## FePS (Pmn2_1)
DFT-r2SCAN results
lattice vibrational free energy at 50 K: 59 meV/atom
lattice vibrational free energy at 100 K: 58 meV/atom
lattice vibrational free energy at 200 K: 51 meV/atom
lattice vibrational free energy at 298 K: 37 meV/atom
lattice vibrational free energy at 600 K: -46 meV/atom
lattice vibrational free energy at 1000 K: -214 meV/atom

## In2Ag5F12 (C2/m)
DFT-r2SCAN results
nearest-neighbour In–F distance: 2.04 angstrom
nearest-neighbour Ag–F distance: 2.13 angstrom